Calculated properties

clean Mo(110) surface, inhibitor layer of methoxytrimethylsilane (bound by SiMe3(OMe) → SiC4H11O* + ½ H2), 1.54 nm² cell, 0.7 molecules per nm²
functional: r²SCAN+rVV10
average C-Mo bond length to the surface: 2.45 Å
average O-Mo bond length to the surface: 2.17 Å
mean Bader charge of the largest adsorbed fragment of a molecule: -0.55 e
μ_cell(inhibited) − μ_cell(uninhibited), positive for the positive end outward: 0.68 e Å